| compound | symmetry | method | calculated band gap [eV] |
|---|---|---|---|
| Li₂Ag₂MgF₆ | C2/m | DFT-r2SCAN | 2.7 |
| ScCuZn11 | C2/m | DFT-r2SCAN | 0.0 |
| Fr₂Zn₃F₈ | C2/m | DFT-HSE06 | 6.2 |
| Pd9In2Te | P4/mmm | DFT-HSE06 | 0.0 |
| Bi₃₄Ir₃Br₃₇ | P1 | r2SCAN+rVV10 | 0.7 |
| Te₃Se | Pmmn | r2SCAN+rVV10 | 0.0 |
| CsNaSn2Br6 | R3 | DFT-HSE06 | 2.3 |
| Tl₄CaCdO₈ | R3m | DFT-HSE06 | 0.5 |